Calculated properties

compound; space group; system; functional; remark; specific surface energy [J/m2]
Hg2SiS4; I-42m; (100) surface, 8.7 Å film; DFT (r2SCAN); -; 0.18
MnFe₂Co₃; No. 65; (100) facet, 8.3 Å film; PET-OMat-S (machine-learned potential); -; 2.49
IrRh; No. 59; (110) facet, 11.0 Å film; DFT (PBEsol); -; 2.59
CdZnO₂; No. 36; (010) facet, 6.3 Å film; DFT (r2SCAN); -; 1.23
MgCd4Se5; Cm; (010) surface, 6.4 Å film; hybrid DFT (HSE06); -; 0.37
Cs₂ScCoBr₆; No. 164; (101̄0) facet, 13.1 Å film; DFT-LDA; doubtful: it includes the strain energy of another functional's geometry; 0.16
CsSnF₃; No. 62; (010) facet, 6.8 Å film; DFT-LDA; doubtful: it includes the strain energy of another functional's geometry; 0.31
Rb₂LiAlH₆; No. 225; (110) facet, 5.6 Å film; r2SCAN+D4+SOC; doubtful: it includes the strain energy of another functional's geometry; 0.43
RhZnSb; No. 216; (110) facet, 4.3 Å film; r2SCAN+D3(BJ); -; 1.23
Hf₂TaC₂N; No. 156; (112̄0) facet, 8.0 Å film; hybrid DFT (HSE06); doubtful: it includes the strain energy of another functional's geometry; 3.39
Cd₄HgSeTe₄; No. 44; (100) facet, 9.1 Å film; optB88-vdW; doubtful: it includes the strain energy of another functional's geometry; 0.32
Pt2CuGa; I4/mmm; (100) surface, 4.0 Å film; HISS+SOC; doubtful: it includes the strain energy of another functional's geometry; 1.84
Zn₂SiO₄; No. 121; (101) facet, 12.1 Å film; hybrid DFT (HSE06); -; 0.68
LaY₂In₆; No. 191; (101̄0) facet, 7.4 Å film; hybrid DFT (HSE06); doubtful: it includes the strain energy of another functional's geometry; 0.78
CoAgAl₂; No. 119; (100) facet, 11.0 Å film; PET-OMat-S (machine-learned potential); -; 1.42
AlCu; P21/m; (010) surface, 8.0 Å film; HSE12; doubtful: it includes the strain energy of another functional's geometry; 1.30
Ni6SiS2; I4mm; (100) surface, 5.2 Å film; r2SCAN+rVV10; -; 1.78
Hf₂Fe₃Sn; No. 194; (101̄0) facet, 4.4 Å film; MS-B86bl; doubtful: it includes the strain energy of another functional's geometry; 2.29
layered perovskite Sr2RuO4; I4/mmm; (001) surface, 12.7 Å film; SevenNet-0 (machine-learned potential); -; 0.60
MoAlSb; No. 107; (100) facet, 3.4 Å film; SevenNet-0 (machine-learned potential); -; 1.08
VNiSi; No. 62; (010) facet, 5.3 Å film; DFT (r2SCAN); doubtful; 2.53
InGa₄P₄As; No. 8; (010) facet, 3.9 Å film; PET-MAD-S 1.6 (machine-learned potential); -; 0.63
InAl₃P₃Sb; No. 160; (112̄0) facet, 10.1 Å film; r2SCAN+D3(BJ); doubtful: it includes the strain energy of another functional's geometry; 0.86
Zr₂MoSi₆; No. 21; (001) facet, 20.0 Å film; DFT (PBEsol); -; 1.84